| compound | symmetry | case | method | remark | result |
|---|---|---|---|---|---|
| SSe3W2 | P3m1 | (0001) plane strained biaxially by -3.6% | rev-vdW-DF2 | - | a-axis length 3.150 Å; lattice constant c 13.13 Å; theoretical density 9.365 g/cm³; mean distance to the closest neighbouring atom 2.484 Å; shortest W nearest-neighbour distance 2.406 Å; maximum first-shell bond length around tungsten 2.528 Å |
| Ge5Si | P-3m1 | (0001) plane strained biaxially by -2% | GFN1-xTB (tight binding) | without LO-TO splitting | top zone-centre optical mode 337 cm-1 |